DFT results

- monoclinic HfO2 (P21/c), Ru on Hf's site, charge +1, spin 3/2, about C1 symmetry, nucleus: O with 1 Ru at 2.06 Å and 3 Hf at 2.20 to 2.43 Å, 2.06 Å from the atom with the most spin: HSE06 hybrid DFT isotropic hyperfine parameter a for ¹⁷O -4.01 MHz, uniaxial hyperfine constant b of the oxygen-17 nucleus (A∥ = a + 2b) 3.16 MHz, ¹⁷O quadrupole coupling constant -3.81 MHz, EFG asymmetry (Vxx − Vyy)/Vzz 0.29, Voronoi spin population of the atom 0.095 electrons, PAW-sphere s spin population of the atom 0.002 electrons
- α-cristobalite SiO₂(101) at a single-silanol coverage of 4.9 groups/nm², etch step (*O)Si(OH)3 + HF(g) → *OH + SiF(OH)3(g) (HF breaking the last Si-O back bond; once the site has reacted with 2 H2O), 1.63 nm² supercell: HSE06-D3(BJ)//r2SCAN+rVV10 computed initial thin-slab band gap including surface states 7.71 eV, E_HOMO − E_vac of the slab before reaction -9.18 eV, E_LUMO − E_vac of the slab before reaction -1.47 eV, computed thin-slab band gap including surface states at the transition state 7.51 eV, computed Eg (thin slab with surface states, after the step, any gaseous product desorbed) 7.45 eV, vacuum-referenced energy of the slab's highest occupied state after reaction and desorption of any volatile product -8.79 eV
- an extra F atom in amorphous WN, in one cell, at the most stable site, with nearby atoms W 2.04, W 2.04, N 2.32, N 2.34 Å away, without zero-point energy: PBEsol on rescaled r2SCAN geometries (remark: not checked against measurements; a learned potential made the glass) lowest site solution energy per atom referenced to gaseous F₂ -2.60 eV
- gas-phase dissociative electron attachment e⁻ + ZrCpH3 → ZrCpH2⁻ + H: ωB97M-V//ωB97X-D3(BJ) (remark: not checked against measurements) thermochemical threshold at 0 K 2.44 eV
- CHNH₂ adsorbed on the (100) facet of RuAl with Al as the terminating layer: rev-vdW-DF2 Bader charge on the adsorbate (net) -1.26 e, work function change upon adsorption at one adsorbate per 1.07 nm² -0.36 eV, highest harmonic vibrational frequency of the adsorbate 3354 1/cm
- Al (Fm3̄m), vacancy-mediated jump of one Pd solute atom into an adjacent vacant Al site, migration path of 2.83 Å, initial-to-final site vector (0, 0.5, 0.5) in crystal coordinates: DFT (PBEsol) (remark: not checked against measurements) migration barrier 0.88 eV
- free-standing (112̄0)-cut membrane of corundum-structured Al₂O₃ (R3̄c) comprising 6 cationic layers, Miller indices referred to a 4.8 × 4.8 × 13.0 Å cell, 2 NH₃ adsorbed per 36 Å² surface cell on each side: r2SCAN+rVV10 (remark: not checked against measurements) average bond distance in metal layer 1 counting inward from the surface (mean of top and bottom) 1.892 Å, average bond distance in metal layer 2 counting inward from the surface (mean of top and bottom) 1.899 Å, average bond distance in metal layer 3 counting inward from the surface (mean of top and bottom) 1.898 Å
- bare W(110) slab, reaction SiMe3(NMe2) → SiMe3* + NMe2* (SiMe3(NMe2) = (dimethylamino)trimethylsilane), 1.13 nm² surface unit cell: optB88-vdW//r2SCAN+rVV10 (remark: not checked against measurements) ΔE, separated reactants → adsorbed products -2.04 eV
- (0001) face of ruthenium with 25% of its hcp hollows filled by oxygen in a 2×2 superstructure, C atom (bonded to 2 C, and to 2 Ru of the surface; one of 2 alike) of intact adsorbed 3-hexyne, adsorbed at a surface density of 0.99 × 10¹⁴ per cm²: r2SCAN ΔSCF on r2SCAN+rVV10 geometries (remark: its lab check passed, but had no case like this) C 1s XPS peak position on a Fermi-referenced binding-energy scale calibrated with one measured line 283.54 eV
- Cu (Fm3̄m), under hydrostatic tension: DFT (PBEsol) hydrostatic tensile stress at a mean linear strain of 12% 24.0 GPa, hydrostatic tensile stress at a mean linear strain of 14% 24.2 GPa, hydrostatic tensile stress at a mean linear strain of 16% 24.0 GPa, hydrostatic tensile stress at a mean linear strain of 18% 23.5 GPa
- single Ru adatom at an A step (with a square microfacet) of Ni(111): transition-state theory on r2SCAN+rVV10 with RPBE's prefactor (remark: this method missed its lab check on barriers) step-edge diffusion hop rate per path along the lower side of the step at 25 °C 290000 s⁻¹, step-edge diffusion hop rate per path along the lower side of the step at 100 °C 7.7e+06 s⁻¹, step-edge diffusion hop rate per path along the lower side of the step at 250 °C 3.2e+08 s⁻¹, step-edge diffusion hop rate per path along the lower side of the step at 400 °C 2.6e+09 s⁻¹
- amorphous InGaZnO4 of low density (5.24 g/cm³), O atom (bonded to 1 In, 1 Ga and 1 Zn; 3.26 Å from the defect) at interstitial H (charge +1; as a hydroxyl; nearest metals Zn at 2.6 Å, Zn at 2.6 Å, In at 2.8 Å, In at 2.9 Å and Ga at 3.2 Å): r2SCAN meta-GGA (remark: not checked against measurements; a learned potential made the glass; without the cell's charged background, about 0.2 eV higher per unit of positive charge; with the core hole its sign may differ) initial-state O 1s core-level binding energy shift relative to the O average in the defect-free film -0.42 eV, initial-state ΔBE(O 1s) vs. the same atom without the defect -0.04 eV
- amorphous In-Ga-Zn oxide (In:Ga:Zn = 1:3:6), O atom (bonded to 1 Ga and 2 Zn; 3.22 Å from the defect) at an O vacancy (charge +2; the missing O was bonded to 2 Ga and 2 Zn; nearest metals Zn at 2.4 Å, Ga at 2.4 Å, Zn at 2.5 Å, Ga at 3.0 Å and Zn at 3.1 Å): LAK on r2SCAN geometries (remark: such values missed their lab check; a learned potential made the glass) C_Q (e²qQ/h) of ¹⁷O 4.59 MHz
- gas-phase dissociation Nb(NtBu)F2 → NbF2 + NtBu: ωB97M-V//ωB97X-D3(BJ) (remark: not checked against measurements) energy required to break the bond at T = 0 K 5.08 eV
- isolated N⁰–Pb⁰ atom pair, putative electronic ground state: scalar-relativistic r2SCAN energy spacing of the two most stable electronic configurations identified at an interatomic distance of 0.2 Å 0.46 eV, energy spacing of the two most stable electronic configurations identified at an interatomic distance of 0.25 Å 0.37 eV, energy spacing of the two most stable electronic configurations identified at an interatomic distance of 0.3 Å 0.52 eV, energy spacing of the two most stable electronic configurations identified at an interatomic distance of 0.35 Å 0.80 eV, energy spacing of the two most stable electronic configurations identified at an interatomic distance of 0.7 Å 0.85 eV, energy spacing of the two most stable electronic configurations identified at an interatomic distance of 0.8 Å 0.08 eV
- the reaction CH3NHCH* → CH3NHC* + H* on Mo(110): optB88-vdW//rev-vdW-DF2 (remark: not checked against measurements) reaction energy with each species adsorbed separately -0.54 eV
- isolated W⁰–Pb⁰ atom pair, lowest state found, referenced to the free atoms: scalar-relativistic LDA (remark: not checked against measurements) interatomic potential at 0.45 Å 7952.3 eV, interatomic potential at 0.5 Å 5524.8 eV, interatomic potential at 0.6 Å 2846.7 eV, interatomic potential at 0.7 Å 1582.7 eV, interatomic potential at 0.8 Å 919.6 eV, interatomic potential at 0.9 Å 553.7 eV
- clean Si(001)-2×1, strained by −3.0% in its plane, reaction Ge (adatom) + Si (top layer) → Ge (top layer) + Si (adatom) (an adatom's exchange into the top layer), 2.22 nm² cell: RPBE//r2SCAN+rVV10 (remark: not checked against measurements) energy change of the reaction 0.35 eV, best-site reaction energy to the product, among the sites sampled 0.09 eV
- glassy Ga₂O₃, O atom (neighbours Ga at 1.91 Å (which has 4 O), Ga at 1.94 Å (5 O), Ga at 1.96 Å (4 O); 2.39 Å from the defect) at an O vacancy (charge +1; the missing O was bonded to 2 Ga; nearest metals Ga at 1.7 Å, Ga at 1.9 Å, Ga at 3.0 Å, Ga at 3.5 Å and Ga at 3.6 Å): r2SCAN meta-GGA (remark: not checked against measurements; a learned potential made the glass; this form is never the stable one in HSE06) ¹⁷O isotropic hyperfine coupling constant -33.0 MHz, smallest-magnitude principal value of the ¹⁷O hyperfine tensor -19.6 MHz, principal value of A(¹⁷O) with the second-largest magnitude -19.8 MHz, ¹⁷O hyperfine tensor eigenvalue of greatest magnitude -59.7 MHz
- hydrogen transfer from adsorbed NH₂N to the N-terminated ε-TaN(101̄1) surface to form adsorbed NHN: harmonic transition-state theory on optB88-vdW//rev-vdW-DF2 (remark: the same calculation in rev-vdW-DF2 missed its lab check on barriers) 200 °C forward rate constant, log10(k/s⁻¹) 3.8, 300 °C forward rate constant, log10(k/s⁻¹) 5.3, 400 °C forward rate constant, log10(k/s⁻¹) 6.4, log10 kb (s⁻¹ per site, unit coverages) at 300 °C -5.7
- gaseous GaMe2Ph, name: dimethyl(phenyl)gallium: ωB97M-V//ωB97X-D3(BJ) energy change on structural relaxation of the cation after vertical ionization -0.45 eV
- antipolar orthorhombic (Pbca) Hf₀.₅Zr₀.₅O₂ doped with 6.25 cat.% Ge, Hf₁₅Zr₁₅Ge₂O₆₄ SQS supercell, one configuration, matched to the polar phase's (111) plane at -3% biaxial strain, own lowest-energy orientation: HSE06 on r2SCAN+rVV10 geometries (remark: not checked against measurements) computed energy band gap (counting any defect levels) 5.27 eV
- polar orthorhombic (Pca21) Hf0.5Zr0.5O2 with Sc on 6.25% of the cation sites and compensating vacancies on 1.56% of the O sites, clamped to the polar phase's (111) plane at +3% biaxial strain, in its own lowest orientation, one quasi-random Hf15Zr15Sc2O63 cell: r2SCAN+rVV10 effective coordination number (ECN) of Sc 5.8, mean bond length at Sc sites 2.137 Å, effective coordination number (ECN) of Hf 6.5, mean bond length at Hf sites 2.140 Å, effective coordination number (ECN) of Zr 6.4, mean bond length at Zr sites 2.148 Å
- the gas-phase dissociative electron attachment e⁻ + Ta(NMe2)5 → Ta(NMe2)4⁻ + NMe2: r2SCAN-D4//ωB97X-D3(BJ) (remark: not checked against measurements) thermochemical threshold at 0 K 3.11 eV